Computed values

Task: estimate the RPBE result for an adsorbed Ti atom on the Si termination of C54 TiSi₂(111) (ideal cut, with a the shortest axis and c the longest) (remark: not checked against measurements; uses lower magnetic states in which it wasn't relaxed; another, rearranged cut of this plane is lower).
Answer: effective energy of formation at 300 °C with respect to the bulk stoichiometric crystal 1.25 eV

Task: estimate the DFT-r2SCAN result for Si–vacancy pair on the Ir sublattice in iridium monosilicide [#62] (remark: this method missed its lab check on diffusion in compounds; the perfect crystal would probably distort at 0 K; the crystal distorts easily, so it may depend on the cell; may not be converged with the cell's size).
Answer: effective formation energy at 300 °C and exact stoichiometry 5.11 eV

Task: estimate the DFT-PBEsol result for paired Co and Si vacancies in cobalt monosilicide [#198] (remark: the same calculation in r2SCAN missed its lab check on diffusion in compounds).
Answer: effective formation energy at 300 °C and exact stoichiometry 2.97 eV

Task: estimate the RPBE result for the Ni vacancy on Al-terminated CsCl-type NiAl(111) (ideal cut, lowest-energy termination) (remark: not checked against measurements; this ideal face wouldn't be stable in equilibrium).
Answer: effective energy of formation at 300 °C with respect to the bulk stoichiometric crystal 1.03 eV

Task: estimate the RPBE result for a single Rh vacancy at the mixed Al/Rh-terminated RhAl(211) surface (CsCl type) (unreconstructed) (remark: not checked against measurements; this ideal face wouldn't be stable in equilibrium).
Answer: effective energy of formation at 300 °C with respect to the bulk stoichiometric crystal 0.08 eV

Q: What does DFT-r2SCAN give for the Rh adatom on the B20 RhSi(110) slab terminated by a layer of Si atoms (unreconstructed surface, lowest-energy termination) (remark: not checked against measurements; uses lower magnetic states in which it wasn't relaxed)?
A: The effective energy of formation at 300 °C with respect to the bulk stoichiometric crystal is 1.16 eV.

Q: What does DFT-r2SCAN give for the Al adatom on Al/Y-terminated D019 Al3Y(0001) (ideal cut) (remark: not checked against measurements; this ideal face wouldn't be stable in equilibrium)?
A: The effective energy of formation at 300 °C with respect to the bulk stoichiometric crystal is -0.63 eV.

Task: estimate the DFT-r2SCAN result for Al–vacancy pair on the Zr sublattice in Zr₃Al [#221] (remark: this method missed its lab check on diffusion in compounds).
Answer: effective formation energy at 300 °C and exact stoichiometry 2.87 eV

Task: estimate the DFT-PBEsol result for the Hf adatom on the C49 HfSi₂(021) slab terminated by a layer of Si atoms (lowest-energy displacement pattern found for the top atoms in the termination's own unit cell) (remark: not checked against measurements; may include the magnetism of the slab's underside; uses lower magnetic states in which it wasn't relaxed).
Answer: effective energy of formation at 300 °C with respect to the bulk stoichiometric crystal 2.26 eV

Q: What does RPBE give for the Si adatom on Rh-terminated Pnma Rh2Si(100) (unreconstructed surface, lowest-energy termination) (remark: not checked against measurements)?
A: The effective energy of formation at 300 °C with respect to the bulk stoichiometric crystal is 1.39 eV.

Task: estimate the DFT-r2SCAN result for a single Al vacancy on CuAl(20-1) (C2/m structure, Al/Cu termination) (lowest-energy p(1×1) displacement pattern found for the top atoms, Miller indices for β = 125°) (remark: not checked against measurements; its lowest form is Cu vacancy plus Cu on Al's site; this form of the face wouldn't be stable in equilibrium).
Answer: effective energy of formation at 300 °C with respect to the bulk stoichiometric crystal 0.30 eV

Q: What does DFT-PBEsol give for the Si vacancy on the Si-terminated C49-ZrSi₂(110) surface (lowest-energy displacement pattern found for the top atoms in the termination's own unit cell) (remark: not checked against measurements; this form of the face wouldn't be stable in equilibrium)?
A: The effective energy of formation at 300 °C with respect to the bulk stoichiometric crystal is -0.17 eV.

Q: What does DFT-r2SCAN give for the Nb adatom on Al-terminated D022 Al3Nb(001) (ideal cut, lowest-energy termination) (remark: not checked against measurements; its lowest form is Nb on Al's site plus Al adatom; uses lower magnetic states in which it wasn't relaxed; this ideal face wouldn't be stable in equilibrium)?
A: The effective energy of formation at 300 °C with respect to the bulk stoichiometric crystal is 0.97 eV.

Task: estimate the DFT-PBEsol result for a single Si vacancy at the mixed Ru/Si-terminated RuSi(110) surface (CsCl type) (unreconstructed) (remark: not checked against measurements).
Answer: effective energy of formation at 300 °C with respect to the bulk stoichiometric crystal 2.51 eV

Q: What does DFT-PBEsol give for a single Si vacancy at the mixed Lu/Si-terminated LuSi(001) surface (CrB type) (unreconstructed) (remark: not checked against measurements; this ideal face wouldn't be stable in equilibrium)?
A: The effective energy of formation at 300 °C with respect to the bulk stoichiometric crystal is 0.97 eV.

Q: What does RPBE give for the Ti adatom on the Al-terminated D0_22-Al₃Ti(103) surface (unreconstructed surface, lowest-energy termination) (remark: not checked against measurements; its lowest form is Ti on Al's site plus Al adatom; uses lower magnetic states in which it wasn't relaxed; this ideal face wouldn't be stable in equilibrium)?
A: The effective energy of formation at 300 °C with respect to the bulk stoichiometric crystal is 0.87 eV.

Task: estimate the DFT-r2SCAN result for a Ta vacancy in tantalum disilicide [#180] (remark: this method missed its lab check on diffusion in compounds).
Answer: effective formation energy at 300 °C and exact stoichiometry 2.00 eV

Q: What does RPBE give for a vanadium vacancy in vanadium trialuminide [#139] (Strukturbericht D0_22) (remark: the same calculation in r2SCAN missed its lab check on diffusion in compounds; uses lower magnetic states in which it wasn't relaxed)?
A: The effective formation energy at 300 °C and exact stoichiometry is 1.17 eV.

Q: What does DFT-PBEsol give for a Pt vacancy in diplatinum silicide [#139] (remark: the same calculation in r2SCAN missed its lab check on diffusion in compounds)?
A: The effective formation energy at 300 °C and exact stoichiometry is 1.29 eV.

Q: What does DFT-r2SCAN give for the Y adatom on a CrB-type YSi(010) surface whose outermost layer is yttrium (unreconstructed surface, lowest-energy termination) (remark: not checked against measurements; uses lower magnetic states in which it wasn't relaxed; this ideal face wouldn't be stable in equilibrium)?
A: The effective energy of formation at 300 °C with respect to the bulk stoichiometric crystal is 2.43 eV.

Q: What does DFT-r2SCAN give for Pd vacancy in PdSi [Pnma] (remark: this method missed its lab check on diffusion in compounds)?
A: The effective formation energy at 300 °C and exact stoichiometry is 0.81 eV.

Q: What does DFT-PBEsol give for the Ru adatom on Os₂Al₃-structured Ru₂Al₃(103) with mixed Al–Ru termination (unreconstructed surface, lowest-energy termination) (remark: not checked against measurements; uses lower magnetic states in which it wasn't relaxed)?
A: The effective energy of formation at 300 °C with respect to the bulk stoichiometric crystal is 1.08 eV.

Task: estimate the RPBE result for Al–vacancy pair on the Ni sublattice in Ni₂Al₃ [#164] (remark: the same calculation in r2SCAN missed its lab check on diffusion in compounds).
Answer: effective formation energy at 300 °C and exact stoichiometry 1.04 eV

Task: estimate the DFT-PBEsol result for the Al adatom on Al/Y-terminated C15 Al2Y(110) (unreconstructed surface, lowest-energy termination) (remark: not checked against measurements; this ideal face wouldn't be stable in equilibrium).
Answer: effective energy of formation at 300 °C with respect to the bulk stoichiometric crystal 0.04 eV